compound; space group; functional; remark; result
CdHgZn2Te4; Cm; GGA-PBE; -; "length of lattice vector a 16.77 angstrom; unit-cell parameter b 4.516 angstrom; unit cell dimension c 7.846 angstrom; mass density 6.017 g/cm3; average nearest-neighbour interatomic distance 2.731 angstrom; β (conventional cell) 117.6 °"
CsAu3PCl; P3m1; PET-MAD-S 1.6+D3(BJ) (machine-learned potential); doubtful: it relaxed to a cell whose proportions differ from the given one's by over 8%; "Hill-averaged shear modulus G_H 8.83 GPa; Young's modulus (Voigt–Reuss–Hill average) 23.47 GPa; elastic modulus C11 51.55 GPa; elastic modulus C12 27.54 GPa; elastic modulus C13 16.00 GPa; elastic modulus C33 19.25 GPa"